lead indium niobate [P4/mmm]; MACE-MPA-0 (machine-learned potential); minimum optical phonon frequency ω_min at the Γ point (imaginary modes negative) -224.3 cm⁻¹
chalcopyrite silver aluminum selenide, at 1.5 GPa; DFT (PBE); minimum optical phonon frequency ω_min at the Γ point (imaginary modes negative) 24.03 cm⁻¹
GdHgTl [P63/mmc]; MACE-MPA-0 (machine-learned potential); minimum optical phonon frequency ω_min at the Γ point (imaginary modes negative) -40.87 cm⁻¹
MgNiF4 [Cmmm]; PET-OMat-S (machine-learned potential); minimum optical phonon frequency ω_min at the Γ point (imaginary modes negative) 51.53 cm⁻¹